DFT results

m-ZrO₂ (111) slab in vacuum (P21/c, 6 cation layers), bare, doped with 2 N for O and 1 O vacancy per 49 Å² cell, dopants in the second cation layer | PBEsol on r2SCAN+rVV10 geometries (remark: not checked against measurements; includes a lasting rearrangement of the host; includes a move of the O vacancy to the surface) | energy to dissolve nitrogen, consuming NH₃ and producing H₂O 2.538 eV per N | doping-induced change in the vacuum level difference (dopant-side surface minus opposite surface) -0.62 eV